crystal; symmetry; system; method; remark; result
PtVTe4; P2/m; pressurized to 6 GPa; DFT (PBEsol); -; "density of electronic states g(E) within roughly 0.2 eV on either side of the Fermi level 0.559 states/eV per atom; spin polarization around the Fermi energy 40.13 %; highest spin magnetic moment among all atomic sites 1.496 μB"
Cd3Se2Te; Immm; -; DFT (PBE); -; density of electronic states g(E) within roughly 0.2 eV on either side of the Fermi level 0.223 states/eV per atom
MoWP2As2; Cm; (100) biaxial strain, ε = +2%; DFT (PBEsol); -; "density of electronic states g(E) within roughly 0.2 eV on either side of the Fermi level 0.198 states/eV per atom; E(ε) − E(0) 12.85 meV/atom; mean in-plane normal stress in the tension-positive convention 6.548 GPa"
FeNiGe2O6; R-3; -; RPBE; not the ground state; "density of electronic states g(E) within roughly 0.2 eV on either side of the Fermi level 0.684 states/eV per atom; spin polarization around the Fermi energy -99.98 %; highest spin magnetic moment among all atomic sites 3.739 μB"